Relaxed structures from a DFT study of the gas-phase ligand exchange RuO(CH3)2F2 + Al(CH3)3 → RuO(CH3)3F + Al(CH3)2F

They can include metastable forms and fragments. Learned potentials proposed many of the starting structures.

A free molecule (2 C, 2 F, 6 H, 1 O and 1 Ru atoms, singlet), relaxed in ωB97X-D3(BJ):
12
pbc="F F F"
Ru -0.5 0.374 0.189
C 0.893 -0.048 1.603
H 1.627 -0.679 1.078
H 0.402 -0.611 2.406
H 1.351 0.897 1.92
C -0.513 -0.236 -1.747
H 0.4 -0.844 -1.843
H -1.407 -0.852 -1.902
H -0.455 0.655 -2.384
F 0.885 1.479 -0.454
F -0.952 -1.432 0.48
O -1.732 1.298 0.653

A free molecule (3 C, 1 F, 9 H, 1 O and 1 Ru atoms, singlet), relaxed in ωB97X-D3(BJ):
15
pbc="F F F"
Ru -0.357 0.048 -0.742
C -0.44 1.861 0.209
H -0.485 2.613 -0.592
H 0.507 1.976 0.756
H -1.293 1.926 0.896
C 1.128 -1.363 -0.755
H 0.781 -2.33 -0.369
H 1.469 -1.424 -1.797
H 1.945 -0.97 -0.132
C -0.619 -0.653 1.18
H 0.27 -0.404 1.777
H -0.741 -1.745 1.158
H -1.499 -0.174 1.63
F 1.024 0.993 -1.661
O -1.688 -0.354 -1.557

The products' complex (1 Al, 5 C, 2 F, 15 H, 1 O and 1 Ru atoms, singlet), relaxed in ωB97X-D3(BJ):
25
pbc="F F F"
Ru -0.31 -0.866 1.367
C 1.357 -0.603 2.54
H 1.079 -0.109 3.482
H 1.839 -1.571 2.731
H 2.036 0.044 1.968
C 0.945 -2.036 0.233
H 0.896 -3.004 0.755
H 1.972 -1.657 0.209
H 0.526 -2.108 -0.778
F 0.818 0.542 -0.239
F -1.403 -0.531 -0.388
O -1.222 -1.814 2.294
Al -0.421 0.545 -1.487
C -0.683 1.1 1.842
H -1.184 1.013 2.819
H 0.23 1.697 1.923
H -1.361 1.513 1.085
C 0.098 -0.443 -3.091
H -0.789 -0.686 -3.703
H 0.633 -1.389 -2.907
H 0.754 0.177 -3.727
C -1.312 2.274 -1.683
H -1.439 2.842 -0.746
H -0.745 2.921 -2.375
H -2.316 2.149 -2.126

The reactants' complex (1 Al, 5 C, 2 F, 15 H, 1 O and 1 Ru atoms, singlet), relaxed in ωB97X-D3(BJ):
25
pbc="F F F"
Ru -0.038 -1.348 0.763
C 0.207 -3.325 1.26
H 0.473 -3.322 2.325
H -0.712 -3.885 1.047
H 1.046 -3.703 0.662
C -0.446 -2.111 -1.089
H -0.929 -1.283 -1.625
H -1.064 -3.015 -1.037
H 0.535 -2.321 -1.537
F 1.627 -1.267 1.59
F 0.919 -0.059 -0.39
O -1.426 -1.004 1.458
Al 0.162 1.716 -0.304
C -1.521 1.391 -1.298
H -1.351 1.056 -2.338
H -2.199 0.662 -0.817
H -2.099 2.33 -1.369
C 1.557 2.795 -1.165
H 2.512 2.756 -0.612
H 1.263 3.859 -1.221
H 1.762 2.467 -2.199
C -0.047 1.852 1.665
H 0.093 2.91 1.954
H -1.04 1.558 2.047
H 0.716 1.289 2.233
